DFT results

Crystal, System, Functional, Smallest magnesium–carbon internuclear separation (central atom to ligand) [Å], Longest center-to-ligand Mg–C distance [Å], C–Mg–Cp bond angle [degrees]
gaseous MgCpPh⁻, "doublet, anion of: (cyclopentadienyl)(phenyl)magnesium", ωB97X-D3(BJ), 2.168, 2.476, 124